First-principles data

crystal, space group, system, functional, remark, "equilibrium activation energy for diffusion by the V vacancy mechanism, relative to its most stable site (V-rich limit) [eV]", "equilibrium activation energy Q for diffusion via V vacancies in the N-rich limit, measured from its lowest-energy site [eV]"
NV, "P-6m2, No. 187", "dissolved Pt, rich limits set by the pure elements or spontaneous vacancies, ignoring other compounds", PBEsol on r2SCAN geometries, the same calculation in r2SCAN missed its lab check; this route is in doubt, 7.03, 4.28